Simulation summary

Task: estimate the LDA result for yttrium gallium iodide (YGaI4) (#12).
Answer: cell volume per atom 36 Å3/atom

Q: What does mBEEF give for Zr incorporated on the Hf sublattice (site 1 of 3) in hafnium tantalum carbide (HfTaC2) (#156) (1 in 9)?
A: The electronic DOS in a window of about ±0.4 eV centered on the Fermi energy is 0.238 states/eV per atom.

Q: What does PBEsol give for Ba2Sr8Mg (C2/m)?
A: The compression modulus is 12 GPa.

Task: estimate the r2SCAN result for the Se1 Si1 U1(100) surface (#139) (7.7 Å film).
Answer: electronic DOS in a window of about ±0.2 eV centered on the Fermi energy 0.675 states/eV per atom, electron spin polarization in an energy window around EF 62.01 % and largest atomic spin magnetic moment 2.396 μB